When Cu2 Ge2 N2 Sr1 Th1 (space group P4mm) is calculated with r²SCAN, the G is 64 GPa and the E-modulus is 163 GPa. When Al1 As2 Ga1 (space group P6₃mc) is calculated with HSE, the formation energy from the elements is -0.53 eV atom⁻¹. We ran r²SCAN on the chalcopyrite BeGeN₂ (111) surface (remark: may be polar) and found that its surface energy γ is 2.88 J m-2. When Ag1 Cs1 Te1 (space group P4/nmm) is calculated with r²SCAN, the magnetization M is 0.00 μ_B/atom. When Be19 Ca2 N14 (space group P1) is calculated with r2SCANh, the formation energy from the elements is -1.17 eV atom⁻¹. We ran r²SCAN on Al3 O8 V3 (space group R3m) and found that its magnetization M is 0.00 μ_B/atom. When Mg1 N4 Ta2 (space group R3̄) is calculated with r²SCAN, the volumetric mass density is 6.80 g/cc, the formation energy with respect to competing phases is 87 meV/atom and the E_coh per atom is 6.46 eV atom⁻¹. When Ta3N2 (space group R-3c) is calculated with r²SCAN, the magnetization M is 0.00 μ_B/atom. When double perovskite LiBa₂OsO₆ is calculated with r2SCAN+U, the bulk elastic modulus is 94 GPa. When the Cr1 S1 Se1 (101) surface (space group Imma) is calculated with r²SCAN, the surface energy γ is 0.38 J m-2. We ran r²SCAN on H₈Si₁₂C₄O₂₃F₂ (space group P1) and found that its formation energy from the elements is -2.34 eV atom⁻¹. We ran r2SCAN+rVV10 on Mg3HgTe4 (space group P-43m) and found that its G is 13 GPa and its E-modulus is 35 GPa. When F8 O3 Ru3 (space group P4/mcc) is calculated with r²SCAN, the volumetric mass density is 3.96 g/cc, the formation energy with respect to competing phases is 70 meV/atom and the E_coh per atom is 4.08 eV atom⁻¹. We ran r²SCAN on Ag2 O4 Zn1 (space group Fddd) and found that its formation energy from the elements is -0.40 eV atom⁻¹. When Be2 Mg1 Te3 (space group Cmc2₁) is calculated with HSE, the magnetization M is 0.00 μ_B/atom. We ran r2SCAN+U+rVV10 on CuS4O13 (space group P-1) and found that its G is 12 GPa and its E-modulus is 30 GPa. We ran r2SCAN+rVV10 on Cl3 In4 S3 (space group P3̄1m) and found that its cell volume per atom is 26.8 Å^3/atom. When the (110) surface of Ba2AgSb (space group Fm-3m) is calculated with r2SCAN+rVV10, the surface energy γ is 0.61 J m-2. When Mo5 O2 S8 (space group Cmcm) is calculated with r²SCAN, the bulk elastic modulus is 43 GPa. When Cd3 Cl16 Zn7 (space group P2₁/m) is calculated with r²SCAN, the ion-clamped dielectric constant (r²SCAN) is 3.48. We ran r²SCAN on Ge1 Ir1 Ta1 (space group F4̄3m) and found that its G is 86 GPa and its E-modulus is 227 GPa. We ran r²SCAN on Al12 As15 Ga4 Te1 (space group I4̄3m) and found that its formation energy from the elements is -0.54 eV atom⁻¹. When As2 Cd1 K4 (space group R3̄m) is calculated with r²SCAN, the volumetric mass density is 2.59 g/cc, the formation energy with respect to competing phases is -50 meV/atom and the E_coh per atom is 2.02 eV atom⁻¹. We ran r²SCAN on Mg2 Zn2 Zr3 (space group I4/mmm) and found that its magnetization M is 0.00 μ_B/atom.